{"formula": "GaSb", "sg": "I4/mmm", "xc": "r2SCAN", "formation energy [eV per atom]": 0.08, "experiment": "GaSb (F-43m): formation enthalpy -41.8 kJ/mol (298 K)"}
{"formula": "tapiolite FeTa2O6", "xc": "r2SCAN", "formation energy [eV per atom]": -2.74}
{"formula": "YPb2", "sg": "Cmcm", "xc": "r2SCAN", "formation energy [eV per atom]": -0.51, "experiment": "YPb2 (phase not stated): formation enthalpy -111.7 kJ/mol, or -0.3859 eV/atom (direct isoperibol calorimetry)"}
{"formula": "BaCaTi2O6", "sg": "I4mm", "xc": "HSE06", "formation energy [eV per atom]": -3.21}